Mg3Cr2Al18 (space group Fd-3m), neutral Cr vacancy, Cr-rich by DFT (r2SCAN) => formation energy E_f 1.6 eV
ThP7 (space group P212121), (010) surface, ending in half a plane of P over P by DFT (r2SCAN) => directionally averaged tensile surface stress 1.1 N/m
Li4Si2H(010) slab (space group Cmmm, No. 65), top layer a half layer of Li2H, then Li by DFT (r2SCAN) => vacuum work function 2.4 eV
MgSe2O5(010) slab (space group Pbcn, No. 60), top layer Mg, then 3 O, 2 Se, 2 O, 2 O, 2 Se, 3 O, Mg and Mg, from the bulk band edges by DFT (r2SCAN) => valence band maximum below the vacuum level 6.8 eV
PbZrO3(010) slab (space group Cm, No. 8), top layer Pb2O2, then O, from the bulk band edges by hybrid DFT (HSE06) => E_vac − E_CBM 2.1 eV
tetragonal LaOF (space group P4/nmm, No. 129), substitutional cobalt on the lanthanum site (Co_{La}), under the most favorable growth conditions for the defect by r²SCAN with HSE06 band edges => formation energy (EF = Eg/2) 1.14 eV
stannite Cu2HgSnTe4, copper vacancy defect (Vac_{Cu}) by hybrid DFT (HSE06) => (-/0) acceptor level above the valence band 0.03 eV, (-/0) acceptor level below the conduction band 0.36 eV
SrZrO3 (space group Pnma, No. 62), substitutional lithium on the strontium site (Li_{Sr}) by hybrid DFT (HSE06) => (+/2+) double donor level above the valence band 0.74 eV, (+/2+) double donor level below the conduction band 4.57 eV, (-/+) transition level above the valence band 0.83 eV, (-/+) transition level below the conduction band 4.49 eV
AmIF (space group P4/nmm, No. 129) by hybrid DFT (HSE06) => calculated 1L band gap 2.83 eV
CoGe(011) slab (space group Pnma, No. 62), top layer Ge, then Co by DFT (r2SCAN) => directionally averaged tensile surface stress -0.1 N/m
C2H10N2O6P2Zn2 (space group P2_1/c, No. 14), phosphorus vacancy defect (Vac_{P}) by hybrid DFT (HSE06) => (2-/-) double acceptor level above the valence band 4.05 eV, (2-/-) double acceptor level below the conduction band 3.04 eV, (3-/2-) triple acceptor level above the valence band 4.89 eV, (3-/2-) triple acceptor level below the conduction band 2.20 eV
Ag2CuAsO4(112) slab (space group P1, No. 1), top layer a half layer of O, then Ag2As, from the bulk band edges by hybrid DFT (HSE06) => valence band maximum below the vacuum level 6.0 eV
ScAg2(110) slab (space group I4/mmm, No. 139), top layer ScAg2, then ScAg2 by DFT (r2SCAN) => vacuum work function 4.1 eV
CdZn7Se8 (space group F-43m), neutral Se vacancy, site 16e at 0.87 0.87 0.87, Se-rich by DFT (r2SCAN) => formation energy before geometry optimization 4.26 eV, change in net magnetisation 0.0 μ_B
Si (space group Fd-3m), Al migration by the vacancy mechanism, diamond-cubic, on Si's site, paired with a vacancy of Si, charge 0, unpaired electrons: 1 by DFT (r2SCAN) => 3D migration energy barrier Em 1.59 eV
Bi2(SeO3)3 (space group P2_1/c, No. 14), substitutional tin on the bismuth site (Sn_{Bi}), Wyckoff position 4e at (0.33, 0.13, 0.69) by r²SCAN with HSE06 band edges => (-/+) transition level above the valence band 2.44 eV, (-/+) transition level below the conduction band 2.34 eV